First-principles data

the Ti-Pd-Al compound Ti₂PdAl₈ in P4/mmm was studied in DFT (r2SCAN), where its cell parameter a equals 4.074 Å and its c equals 10.59 Å.

Fe2NiAs in I-4 was studied in hybrid DFT (HSE06), where its magnetic moment per atom equals 1.37 Bohr magnetons per atom.

Platinum incorporated on the silver sublattice (Pt_Ag) in Mg-Y-Ag compound MgY₂Ag in Fm3̄m (on 1 of 8 sublattice sites) was studied in DFT-PBEsol, where its substitution energy equals -1.76 eV.

The neutral silicon vacancy (V_Si) (next to 4 Co, 2 Ge and 2 Ni) in Co₂GeNi₂Si₃ in Pm (32-atom host supercell, chemical potentials taken from the elemental phases) was studied in PET-OMat-S (machine-learned potential), where its ΔEf equals 2.60 eV.

Nb3Si2 in P4/mbm was studied in DFT (r2SCAN), where its mean density of states in a window of roughly ±0.4 eV centred on EF equals 0.542 states/eV per atom.

Within hybrid DFT (HSE06), oxygen incorporated on the nitrogen sublattice (O_N) (site 6 of 8) in Al₂N₈Si₃Zn₃ in Pm (on 1 of 16 sublattice sites) is found to have a mean density of states in a window of roughly ±0.4 eV centred on EF of 0.149 states/eV per atom.

The (101) surface of Hf4FePt in P4/mcc (6.3 Å film) was studied in vdW-DF3-opt2 (remark: doubtful: it includes the strain energy of another functional's geometry), where its surface formation energy equals 2.12 J/m^2.

Within HISS, TaNb2MoC2 in P3m1 is found to have a mean density of states in a window of roughly ±0.4 eV centred on EF of 0.273 states/eV per atom.

Within WC, AlC₂Fe₂MgNi₄ in I4/mmm is found to have a mean density of states in a window of roughly ±0.4 eV centred on EF of 0.558 states/eV per atom.

Within DFT-PBEsol, a neutral Fe vacancy (next to 4 Fe and 4 Si) in Fe3Si in P4/mmm (32-atom cell, Fe-rich) is found to have a ΔEf of 1.36 eV.

Ge₂N₈Si₃Sn in R3̄m was studied in hybrid DFT (HSE06), where its computed largest energy gap near the Fermi level equals 3.291 eV and its computed gap between the highest occupied and lowest unoccupied levels equals 3.291 eV.

Within DFT (r2SCAN), the (010) face of manganese titanium selenide Mn₂TiSe₄ in Cm (8.7 Å thick film) is found to have a magnetic moment per atom of 1.43 Bohr magnetons per atom.

Au substituting for Hg in Cd3HgS3Se in Cm (1 in 4) was studied in r²SCAN+D3(BJ) (remark: doubtful: it includes the strain energy of another functional's geometry), where its substitution energy equals 1.45 eV.

Within r²SCAN+D3(BJ), the (101̄0) face of lanthanum silver antimonide LaAg₃Sb₂ in P3̄m1 (16.0 Å thick film) (remark: doubtful) is found to have an E_vac − EF of 4.22 eV.

Within revTPSS, AgCKO₃ in Pcca (remark: doubtful: it includes the strain energy of another functional's geometry) is found to have an enthalpy of formation of -1.26 eV per atom.

A 2D sheet of AlAsSSi in P3m1 (2 monolayers) was studied in HSEsol (remark: doubtful), where its conduction band minimum below the vacuum level equals 4.63 eV.

Within DFT (LDA), S substituting for Sb (site 3 of 4) in In5Ga2Sb7 in I-4m2 (1 in 14) is found to have a substitution energy of -0.33 eV.

Within MACE-MPA-0 (machine-learned potential), the (101̄0) face of Fe-Co-Ni compound Fe₂CoNi₃ in P3̄m1 (6.4 Å thick film) is found to have a surface formation energy of 2.40 J/m^2.

Within DFT (r2SCAN), a neutral aluminum antisite on the calcium site (Al_Ca) in Ca-Rh-Al compound Ca₂Rh₃Al in R3̄m (periodic cell with 24 atoms) is found to have a mean radial shift ⟨Δr⟩ of the defect's first neighbours (negative if inward) of -0.085 Å and a displacement d_max of the most displaced host atom of 0.143 Å.

The (010) face of ordered Hg₀.₅Zn₀.₅S in Pmc2₁ (6.9 Å thick film) was studied in TASK, where its conduction band minimum below the vacuum level equals 3.67 eV.

Within hybrid DFT (HSE06), the yttrium copper antimonide YCuSb₂ in P4/nmm (remark: doubtful: it includes the strain energy of another functional's geometry) is found to have an enthalpy of formation of -0.77 eV per atom.

Within DFT (r2SCAN), the (100) face of HgS₃Se₂Zn₄ in Imm2 (5.9 Å thick film) is found to have an ionization potential of 5.90 eV.

The (112̄0) face of praseodymium aluminum hydride PrAlH₆ in R3̄m (12.6 Å thick film) was studied in HSE03, where its highest spin magnetic moment among all atomic sites equals 1.890 μB.

Within MACE-MPA-0 (machine-learned potential), the neutral scandium vacancy (V_Sc) in Li-Sc-Pd-Sn compound LiScPdSn in F4̄3m (32-atom host supercell, chemical potentials taken from the elemental phases) is found to have a ΔEf of 1.17 eV.

The (010) face of ordered MnP₀.₅As₀.₅ in Pmn2₁ (10.6 Å thick film) was studied in DFT (LDA), where its magnetic moment per atom equals 1.04 Bohr magnetons per atom.

The (101̄1) face of Y-Pd-Sn compound Y₂Pd₄Sn in R3̄m (3.9 Å thick film) was studied in WC, where its mean density of states in a window of roughly ±0.2 eV centred on EF equals 0.582 states/eV per atom.

A neutral oxygen interstitial defect (Oᵢ) in Sc-Co-Pd-Zn compound ScCoPdZn in F4̄3m (32-atom host supercell, chemical potentials taken from the elemental phases) was studied in DFT (r2SCAN), where its ΔEf equals -2.23 eV.

the zinc indium sulfide Zn₂In₂S₅ in R3m was studied in rev-vdW-DF2, where its enthalpy of formation equals -0.70 eV per atom.

Within rVV10, arsenic incorporated on the selenium sublattice (As_Se) in ordered PdSe₀.₅S₁.₅ in P2₁ (on 1 of 4 sublattice sites) is found to have a mean density of states in a window of roughly ±0.4 eV centred on EF of 0.292 states/eV per atom.

Cd substituting for B (next to 4 N) in B5N4As in Imm2 (1 in 25) was studied in HSE12s, where its mean density of states in a window of roughly ±0.4 eV centred on EF equals 0.031 states/eV per atom.

Within DFT (r2SCAN), the barium scandium oxide Ba₄Sc₃O₁₀ in I4/mmm is found to have a cell parameter a of 4.173 Å and a c of 30.01 Å.

Within HISS, the (100) surface of LaScRhSi2 in I-4m2 (4.2 Å film) is found to have a computed band-gap energy of 0.00 eV.